Simulation summary

| Compound | Case | Functional | Remark | Result |
|---|---|---|---|---|
| P at the symmetric [1-100] tilt grain boundary with (11-23) boundary plane in hcp Ru | one solute atom per 0.83 nm² | DFT-PBEsol | only its sign in r2SCAN was checked against measurements | Rice-Wang change in the work of separation per solute atom (negative if embrittling) (solute at its most stable site on either fracture surface) -1.51 eV |
| interstitial F atom at the (011) twin interface of TiSi2 (C54) | one solute atom per 1.13 nm², with a the shortest axis and c the longest | RPBE | not checked against measurements; the fracture surfaces are metastable | Rice-Wang change in the work of separation per solute atom (negative if embrittling) (solute at its most stable site on either fracture surface) -3.63 eV |
| Ru solute at the Σ5(310)[001] STGB in fcc Cu | one solute atom per 0.81 nm² | RPBE | only its sign in r2SCAN was checked against measurements | Rice-Wang change in the work of separation per solute atom (negative if embrittling) (solute at its most stable site on either fracture surface) 0.01 eV |
| interfacial Al in the Cu(111)/N-TiN(111) coincidence interface (N-terminated TiN) | one solute atom per 0.66 nm², matched at 4:3 surface cells, rotated by 30°, TiN strained by -2.4% and -2.4% | DFT-PBEsol | the same calculation in r2SCAN missed its lab check; an idealized interface, with no sites tried inside the TiN | Rice-Wang change in the work of separation per solute atom (negative if embrittling) (solute on the TiN fracture surface) -1.01 eV |
| P substituting for Al at the coincidence interface of Al-terminated θ-CuAl2(001) with TiN(001) | one solute atom per 0.72 nm², matched at 1:4 surface cells, rotated by 0°, TiN strained by 0.3% and 0.3% | RPBE | the same calculation in r2SCAN missed its lab check; an idealized interface, with no sites tried inside the TiN | Rice-Wang change in the work of separation per solute atom (negative if embrittling) (solute on the CuAl2 fracture surface) -0.27 eV |
| interfacial Cl in the Rh(111)/N-TiN(111) coincidence interface (N-terminated TiN) | one solute atom per 1.00 nm², matched at 16:13 surface cells, rotated by 13.9°, TiN strained by -0.4% and -0.4% | DFT-r2SCAN | this method missed its lab check; an idealized interface, with no sites tried inside the TiN; the host has moments that may be an artifact | Rice-Wang change in the work of separation per solute atom (negative if embrittling) (solute on the Rh fracture surface) -3.51 eV; change in the work of separation per area (solute on the Rh fracture surface) -0.56 J/m² |
| manganese at the Σ19 (116)[1-10] symmetric tilt boundary of body-centered cubic Mo | one solute atom per 0.61 nm² | DFT-PBEsol | only its sign in r2SCAN was checked against measurements | Rice-Wang change in the work of separation per solute atom (negative if embrittling) (solute left where the cleavage finds it) 0.67 eV |
| Ru substituting for Al at the Σ3 (111)[1-10] symmetric tilt grain boundary in CsCl-type IrAl | one solute atom per 0.62 nm² | DFT-r2SCAN | not checked against measurements; the fracture surfaces are metastable | Rice-Wang change in the work of separation per solute atom (negative if embrittling) (solute at its most stable site on either fracture surface) 0.15 eV; change in the work of separation per area (solute at its most stable site on either fracture surface) 0.04 J/m²; free-surface segregation energy from a substitutional site in bulk IrAl (negative if bound) (solute at its most stable site on either fracture surface) -1.38 eV |
| N interstitial at the Σ3 (112)[1-10] symmetric tilt grain boundary in CsCl-type RuAl | one solute atom per 0.87 nm² | DFT-r2SCAN | not checked against measurements; the host has moments that may be an artifact | Rice-Wang change in the work of separation per solute atom (negative if embrittling) (solute at its most stable site on either fracture surface) -0.53 eV; change in the work of separation per area (solute at its most stable site on either fracture surface) -0.10 J/m²; free-surface segregation energy from an interstitial site in bulk RuAl (negative if bound) (solute at its most stable site on either fracture surface) -1.54 eV |
| Co-for-Ni substitution at the Σ5 (310)[001] symmetric tilt grain boundary in NiAl of CsCl type | one solute atom per 0.78 nm² | DFT-r2SCAN | not checked against measurements; the host has moments that may be an artifact | Rice-Wang change in the work of separation per solute atom (negative if embrittling) (solute at its most stable site on either fracture surface) -0.04 eV; change in the work of separation per area (solute at its most stable site on either fracture surface) -0.01 J/m²; free-surface segregation energy from a substitutional site in bulk NiAl (negative if bound) (solute at its most stable site on either fracture surface) -0.07 eV |
| W on the Mo site at the (112)[1-10] symmetric tilt grain boundary in C11b MoSi2 | one solute atom per 0.82 nm² | DFT-PBEsol | not checked against measurements | Rice-Wang change in the work of separation per solute atom (negative if embrittling) (solute at its most stable site on either fracture surface) 0.05 eV |
| chlorine at the coincidence interface joining Cu(111) to bcc Ta(110) | one solute atom per 0.78 nm², matched at 14:10 surface cells, rotated by 10.2°, Ta strained by 3.1% and -2.7% | RPBE | the same calculation in r2SCAN missed its lab check; an idealized interface, with no sites tried inside the Ta; the conductor would break within itself first | Rice-Wang change in the work of separation per solute atom (negative if embrittling) (solute on the Cu fracture surface) -2.42 eV |
| Cl substituting for W at the coincidence interface of tetragonal WSi2(110) with N-terminated TiN(111) | one solute atom per 0.71 nm², matched at 4:9 surface cells, rotated by 0.2°, TiN strained by 1.2% and 0.4% | DFT-PBEsol | the same calculation in r2SCAN missed its lab check; an idealized interface, with no sites tried inside the TiN | Rice-Wang change in the work of separation per solute atom (negative if embrittling) (solute on the WSi2 fracture surface) -6.07 eV |
| O at the Σ7 [-111] symmetric tilt boundary with a (321) boundary plane in bcc W | one solute atom per 0.94 nm² | RPBE | only its sign in r2SCAN was checked against measurements | Rice-Wang change in the work of separation per solute atom (negative if embrittling) (solute at its most stable site on either fracture surface) -2.60 eV |
| P substituting for Co at the coincidence interface of Si-terminated CoSi2(111) with Ru(0001) | one solute atom per 0.86 nm², matched at 7:13 surface cells, rotated by 5.2°, Ru strained by 2% and 2% | DFT-PBEsol | the same calculation in r2SCAN missed its lab check; an idealized interface, with no sites tried inside the Ru; the conductor would break within itself first | Rice-Wang change in the work of separation per solute atom (negative if embrittling) (solute on the Ru fracture surface) -1.09 eV |
| interstitial O at the coincidence interface of Al-terminated θ-CuAl2(001) with Ti(0001) | one solute atom per 1.08 nm², matched at 3:15 surface cells, rotated by 15°, Ti strained by 0.1% and -3.6% | DFT-PBEsol | the same calculation in r2SCAN missed its lab check; an idealized interface, with no sites tried inside the Ti; the partner has distorted; the interface was relaxed in a higher electronic state; the fracture surfaces are metastable; the conductor would break within itself first | Rice-Wang change in the work of separation per solute atom (negative if embrittling) (solute on the CuAl2 fracture surface) 0.70 eV |